Formula, System, Method, Remark, Result
a-In-Ga-O (cation ratio In:Ga = 1:5), "O atom (bonded to 1 In and 2 Ga; 3.72 Å from the defect) at an O vacancy with one H 3.0 Å away (charge -1; as H on metal; the missing O was bonded to 3 Ga; the metals nearest to the vacant site are Ga at 1.4 Å, Ga at 1.7 Å, Ga at 2.2 Å, Ga at 3.5 Å and Ga at 3.5 Å)", r²SCAN, "not checked against measurements; a learned potential made the glass; metals trap two of the electrons, and in HSE06 such forms are almost never as stable as charge +1; includes a lasting rearrangement of the glass; without the cell's charged background, about 0.2 eV higher per unit of positive charge; with the core hole its sign may differ", initial-state O 1s binding-energy shift (relative to its element's mean in the defect-free film) -0.39 eV; initial-state O 1s binding-energy shift (relative to the same atom without the defect) -0.02 eV
F-43m AlSb containing 5.4×10²⁰ cm⁻³ of Be_Al defects (3.12% of Al sites), "ordered doping with neutral centers, lattice parameters constrained to undoped r2SCAN+rVV10 values, excluding spin-orbit coupling", LAK on r2SCAN geometries, the same calculation in HSE06 missed its lab check, optical effective mass of the holes 0.421 m_e; unscreened plasma energy 1.32 eV
reaction Al(N(CH3)2)* → Al* + N(CH3)2* on Al/Rh-terminated RhAl(110) precovered with 4.0 Cl per nm², slab cell with a surface area of 1.01 nm², harmonic transition-state theory on rev-vdW-DF2, "this method missed its lab check on clean surfaces' barriers; the barrier may be too high, as the path starts above the reactants' lowest state; the layer rearranges into a higher form than its reference, and a lower one may exist", log10 of the forward rate constant in s⁻¹ (200 °C) -5.2; log10 of the forward rate constant in s⁻¹ (300 °C) -2.2; log10 of the forward rate constant in s⁻¹ (400 °C) -0.1
"bare InP(110) following chlorine adsorption, 10.9 × 10¹⁴ cm⁻² Cl added", "reaction Cl(g) → Cl(surface), 1.47 nm² slab cell", rev-vdW-DF2//r2SCAN+rVV10, "r2SCAN+rVV10 missed its lab check on metals; a rebuilt layer, which a real surface needn't reach", mean reaction energy (from zero up to this coverage) -3.02 eV